NdSeF (P4/nmm), (100) surface, 4.0 Å film
functional: PBEsol
mean NN distance: 2.553 Å
slab thickness between the outermost nuclei: 3.177 Å
shortest interatomic distance: 2.420 Å

MnCo$_2$ (Fd-3m, cubic), Fe incorporated on the Mn sublattice ($\mathrm{Fe_{Mn}}$), 1/8 substitution
functional: PBEsol
energy of substitution: 0.0 eV